Rb2HOBr (P21/m, monoclinic), (010) facet, 8.8 Å thin film by DFT (r2SCAN) -> electron affinity 1.0 eV
Ni5Ge (C2/m) by DFT (r2SCAN) -> density of states within about 0.4 eV of the Fermi level 0.981 states/eV per atom, spin polarisation near the Fermi level -48.41 %, largest spin moment on one atom 0.442 μB
Co2Pt4AuCu (P4mm) by SevenNet-l3i5 (machine-learned potential) -> elastic constant C44 68.00 GPa, Poisson's ratio (Hill average) 0.356
B2 RhIn, silicon-for-rhodium substitution, 1 out of 16 by r2SCAN+SOC -> density of states within about 0.4 eV of the Fermi level 0.458 states/eV per atom